{"formula": "VMo2GeSi5", "sg": "Cm", "xc": "SevenNet-0 (machine-learned potential)", "bulk modulus [GPa]": 188}
{"formula": "SnPtS4", "sg": "C2/m", "case": "nanosheet, layer count 3", "xc": "rev-vdW-DF2", "electron affinity [eV]": 5.31}
{"formula": "InGaAlAs3", "sg": "P3m1", "case": "(11-20) face, d_slab = 4.2 Å", "xc": "revPBE+D3(BJ)", "electron affinity [eV]": 3.47}
{"formula": "ScAu2", "sg": "I4/mmm", "case": "(0 0 1) face, d_slab = 17.6 Å", "xc": "PBE", "surface energy [J/m2]": 1.36}